First-principles data

When Sb substituting for Hg in HgZn3S4 in P-4m2 (under +1.2% of biaxial strain in the (001) plane (on the ordered crystal's own axes), 1 in 4) is calculated with DFT (PBEsol), the substitution energy is 2.0 eV. When niobium incorporated on the zirconium sublattice (site 1 of 3) in Zr5TiN6 in Pmmm, orthorhombic (1-in-10 replacement) is calculated with PET-OMat-S (machine-learned potential), the substitution energy is 1.6 eV. When arsenic incorporated on the sulfur sublattice (site 2 of 2) in Cd3S2Se in P3m1, trigonal (1-in-8 replacement) is calculated with r2SCAN+D3(BJ)-ATM, the substitution energy is 2.5 eV. We ran r2SCAN meta-GGA on gallium incorporated on the silicon sublattice in 3C-silicon carbide (1-in-16 replacement) (remark: doubtful: it includes the strain energy of another functional's geometry) and found that its substitution energy is 2.6 eV. We ran r2SCAN+rVV10 on zinc incorporated on the antimony sublattice (site 5 of 5) in BiSb5Se3Te6 in P1, triclinic (1-in-10 replacement) and found that its substitution energy is 0.0 eV. We ran MACE-MPA-0 (machine-learned potential) on Cd substituting for Ga (site 2 of 3) in Ga3Al2Sb5 in Cm (1 in 9) and found that its substitution energy is 0.4 eV. We ran DFT (PBE) on arsenic incorporated on the tellurium sublattice (3-fold site) in SnGe2SeTe2 in P3m1, trigonal (1-in-8 replacement) and found that its substitution energy is 0.5 eV. We ran DFT (PBE) on W substituting for V in VPt3 in Pm-3m (1 in 8) and found that its substitution energy is 1.2 eV. When molybdenum incorporated on the tantalum sublattice (site 3 of 3) in Ta5NbC6 in P2/m, monoclinic (1-in-10 replacement) is calculated with PET-OMAD-S (machine-learned potential), the substitution energy is 1.6 eV. When Bi substituting for Si (site 3 of 3) in ZrSiC2 in P3m1 (1 in 9) is calculated with PET-OMAD-S (machine-learned potential), the substitution energy is 2.7 eV. We ran MACE-MPA-0 (machine-learned potential) on O substituting for N (site 4 of 4) in Si2GeN4 in P21/m (1 in 16) and found that its substitution energy is -2.0 eV. When carbon incorporated on the nitrogen sublattice (site 3 of 6) in ordered Ga0.5Al0.5N in P3m1, trigonal (1-in-24 replacement) is calculated with DFT (PBEsol), the substitution energy is 4.9 eV. When Mn substituting for Ag in Li2AgP in P63/mmc (1 in 6) is calculated with DFT (PBE) (remark: doubtful: it includes the strain energy of another functional's geometry), the substitution energy is 0.4 eV. When sodium incorporated on the potassium sublattice in monoclinic potassium hexachlorostannate (1-in-8 replacement) is calculated with DFT (PBEsol), the substitution energy is 0.7 eV. When bromine incorporated on the sulfur sublattice in ordered GaSe0.75S0.25 in P3m1, trigonal (1-in-4 replacement) is calculated with revPBE+D3(BJ) (remark: doubtful: it includes the strain energy of another functional's geometry), the substitution energy is 1.1 eV. We ran DFT-LDA on sulfur incorporated on the nitrogen sublattice (next to 2 Ti and 4 Zr) in Ti2ZrCN2 in I4mm, tetragonal (1-in-10 replacement) (remark: doubtful: it includes the strain energy of another functional's geometry) and found that its substitution energy is 3.5 eV. We ran PBE+D3 on bismuth incorporated on the silicon sublattice (site 2 of 2) in ordered Si0.75Ge0.25O2 in Cmmm, orthorhombic (1-in-6 replacement) (remark: doubtful: it includes the strain energy of another functional's geometry) and found that its substitution energy is 8.3 eV. We ran PBE+D3(BJ) on antimony incorporated on the silicon sublattice in ordered Ge1.5Si1.5N4 in P-6, hexagonal (1-in-6 replacement) (remark: doubtful: it includes the strain energy of another functional's geometry) and found that its substitution energy is 6.0 eV. We ran PET-OMat-S (machine-learned potential) on manganese incorporated on the cobalt sublattice in Fe5Co3 in Im-3m, cubic (1-in-12 replacement) and found that its substitution energy is 0.6 eV. When aluminum incorporated on the tin sublattice in ordered Sn0.125Si0.875 in Amm2, orthorhombic (1-in-4 replacement) is calculated with PET-MAD-S 1.6 (machine-learned potential), the substitution energy is 0.0 eV. When antimony incorporated on the silicon sublattice (site 4 of 4) in MoSi4C5 in P3m1, trigonal (1-in-16 replacement) is calculated with revTPSS (remark: doubtful: it includes the strain energy of another functional's geometry), the substitution energy is 3.0 eV. We ran r2SCAN meta-GGA on O substituting for C (site 1 of 2) in Ta6C2N in P312 (1 in 6) and found that its substitution energy is -1.7 eV. We ran r2SCAN+rVV10+SOC on Cd substituting for Na in NaSrIn3P4 in P-43m (1 in 4) (remark: doubtful: it includes the strain energy of another functional's geometry) and found that its substitution energy is 0.9 eV. When copper incorporated on the mercury sublattice (site 1 of 3) in Cd3Hg3STe5 in Cm, monoclinic (1-in-9 replacement) is calculated with RPBE (remark: doubtful: it includes the strain energy of another functional's geometry), the substitution energy is 1.1 eV.